initially bare rutile GeO2(110), after adsorbing 8.4 HF per nm², 1.07 nm² cell
functional: r²SCAN+rVV10
remark: from a provisional projection; sensitive to the slab's thickness
mean F-Ge ICOHP (added F bonded to 1 Ge): -6.38 eV
mean F-Ge bond order ICOBI (added F bonded to 1 Ge): 0.52